1. trigonal ZrTiVN$_3$ (P3m1), +2.4% (0001) biaxial strain, out-of-plane dimension fixed: r²SCAN mean nearest-neighbour distance 2.172 Å, shortest N nearest-neighbour distance 2.135 Å, d$_{max}$ from N to its first coordination shell 2.277 Å
2. tetragonal TiPd$_2$ (I4/mmm), +3% strain along [100], no Poisson relaxation: r²SCAN mean nearest-neighbour distance 2.703 Å, shortest Pd nearest-neighbour distance 2.703 Å, d$_{max}$ from Pd to its first coordination shell 3.346 Å
3. cubic lithium hexahydridoplatinate(IV) (Fm$\bar{3}$m), +2% strain along [110], no Poisson relaxation: HSE06 mean nearest-neighbour distance 1.791 Å, shortest H nearest-neighbour distance 1.630 Å, d$_{max}$ from H to its first coordination shell 1.630 Å
4. monoclinic FeTaNbO$_6$ (Cm), UUD spin structure: PBEsol mean nearest-neighbour distance 1.875 Å
5. orthorhombic TaVPt$_8$ (Cmmm), in the ZrTaPt$_8$ lattice: r²SCAN mean nearest-neighbour distance 2.769 Å, mean bond length between the V site and its 12 nearest neighbours 2.768 Å
6. Sc2W (I4/mmm), on the lattice of U2W: r²SCAN mean nearest-neighbour distance 2.823 Å, mean bond length between the Sc site and its 14 nearest neighbours 3.118 Å
7. SrSb4O6Br2 (I4/mmm), +1.5% biaxial strain in the (001) plane, other dimensions held: HSE06+D3 mean nearest-neighbour distance 2.339 Å, shortest Br nearest-neighbour distance 3.114 Å, d$_{max}$ from Br to its first coordination shell 4.233 Å
8. orthorhombic BaSr$_3$SeTe$_3$ (Amm2), +2% (010) biaxial strain, out-of-plane dimension fixed: HSE06 mean nearest-neighbour distance 3.317 Å, shortest Ba nearest-neighbour distance 3.385 Å, d$_{max}$ from Ba to its first coordination shell 3.525 Å
9. monoclinic Y$_3$Mg$_4$Al$_2$ (C2/m), in the Y$_3$In$_4$Al$_2$ lattice: r²SCAN mean nearest-neighbour distance 2.885 Å, mean bond length between the Mg site and its 3 nearest neighbours 2.776 Å
10. rhombohedral MgGaSbS (R3m), in the CdGaSbS lattice: HSE06 mean nearest-neighbour distance 2.501 Å, mean bond length between the Mg site and its 4 nearest neighbours 2.645 Å
11. scheelite-type CaMoO4 (I41/a), +1.6% biaxial strain in the (100) plane, other dimensions held: HSE06 mean nearest-neighbour distance 1.887 Å, shortest Ca nearest-neighbour distance 2.491 Å, d$_{max}$ from Ca to its first coordination shell 2.530 Å
12. monoclinic Co$_2$Fe$_2$Ni$_3$ (Cm), in the Co$_2$Pd$_2$Ni$_3$ lattice: r²SCAN mean nearest-neighbour distance 2.521 Å, mean bond length between the Fe site and its 12 nearest neighbours 2.575 Å